{"compound": "alpha-quartz silica", "space_group": "P3_221", "system": "Br_O, defect charge of +1", "method": "DFT-r2SCAN", "remark": "such values missed their lab check", "initial-state O 1s core-level binding-energy shift relative to the perfect crystal, averaged over 2 atoms 2.9 Å from the defect center [eV]": 1.29, "initial-state O 1s core-level binding-energy shift relative to the perfect crystal (single atom 3.0 Å from the defect center, lower value of the 2 inequivalent sites at that distance) [eV]": 0.69, "initial-state O 1s core-level shift (CLS, binding-energy scale) from pristine bulk for one atom in the shell 3.0 Å from the defect center, higher in value of the shell's 2 site classes [eV]": 1.44, "O 1s EB(defective) − EB(pristine), initial state only, single atom, 3rd highest value of 3 kinds of site at 3.1 Å from the defect centre [eV]": 0.74, "initial-state O 1s core-level binding energy shift relative to the pristine crystal for an atom 3.1 Å from the defect center (2nd highest value among 3 inequivalent site types at that distance) [eV]": 0.89, "initial-state O 1s ΔBE referenced to the defect-free host (1 atom, distance to defect center 3.1 Å, algebraic maximum over 3 nonequivalent sites at that distance) [eV]": 1.33}
{"compound": "low-density non-crystalline InGaZnO4 (mass density 4.75 g/cm³)", "system": "O atom (bonded to 1 In and 2 Ga; 3.74 Å from the defect) at interstitial H (charge -1; as a hydroxyl; nearest metals Ga at 2.3 Å, In at 2.6 Å, Zn at 3.0 Å, Ga at 3.1 Å and In at 3.1 Å)", "method": "DFT-r2SCAN", "remark": "not checked against measurements; a learned potential made the glass; metals trap two of the electrons, and in HSE06 such forms are almost never as stable as charge +1; without the cell's charged background, about 0.2 eV higher per unit of positive charge; with the core hole its sign may differ", "O 1s binding energy shift in the initial-state approximation, relative to the O mean in the pristine film [eV]": 0.32, "ΔEB(O 1s, initial state) with respect to the same site in the defect-free cell [eV]": 0.13}